## IrGe<sub>4</sub> (P3<sub>1</sub>21, trigonal), Y<sub>Ir</sub> center, 1 of 6 replaced
HSE06 results
DOS within ~0.4 eV of E<sub>F</sub>: 0.239 states/eV per atom

## Ni<sub>6</sub>LaGe<sub>4</sub> (P-6m2, hexagonal), As<sub>Ge</sub> center (9-fold site), 1 of 12 replaced
optB88-vdW results
DOS within ~0.4 eV of E<sub>F</sub>: 0.599 states/eV per atom

## UReB3 (P63/mmc), La substituting for U, 1 in 6
r²SCAN results
DOS within ~0.4 eV of E<sub>F</sub>: 0.466 states/eV per atom

## Ru<sub>5</sub>Ti<sub>4</sub>Si (P4/mmm, tetragonal)
PBEsol results
DOS within ~0.4 eV of E<sub>F</sub>: 0.254 states/eV per atom

## Y5ZrN6 (C2/m), O substituting for N (site 1 of 2), 1 in 18
rVV10 results
DOS within ~0.4 eV of E<sub>F</sub>: 0.159 states/eV per atom

## Ga<sub>2</sub>V<sub>3</sub>N (P4<sub>1</sub>32, cubic), C<sub>N</sub> center, doped with 25% carbon
r²SCAN results
DOS within ~0.4 eV of E<sub>F</sub>: 0.554 states/eV per atom

## CuAgRhI6 (R3)
r2SCAN+D3(BJ) results
DOS within ~0.4 eV of E<sub>F</sub>: 0.770 states/eV per atom
energy of mixing ΔE<sub>mix</sub> (reference states: Cu<sub>2</sub>RhI<sub>6</sub> and Ag<sub>2</sub>RhI<sub>6</sub>, both in space group R-3): 1.546 meV per atom

## Ni<sub>3</sub>AgY<sub>2</sub>Ge<sub>4</sub> (C222, orthorhombic), Zn<sub>Ge</sub> center (site 2 of 3), 1 of 12 replaced
r²SCAN results
DOS within ~0.4 eV of E<sub>F</sub>: 0.459 states/eV per atom

## MgLa<sub>2</sub>CBi (P4/mmm, tetragonal)
r²SCAN results
remark: doubtful
DOS within ~0.4 eV of E<sub>F</sub>: 0.455 states/eV per atom

## InAu<sub>2</sub>IrSc<sub>4</sub> (C2/m, monoclinic)
HISS+SOC results
DOS within ~0.4 eV of E<sub>F</sub>: 0.422 states/eV per atom

## B2 NiAl (Pm-3m), Sn substituting for Ni, 1 in 16
OFR2 results
DOS within ~0.4 eV of E<sub>F</sub>: 0.373 states/eV per atom

## V<sub>3</sub>Ta<sub>4</sub>C<sub>7</sub> (R-3m, rhombohedral)
r2SCAN+SOC results
DOS within ~0.4 eV of E<sub>F</sub>: 0.436 states/eV per atom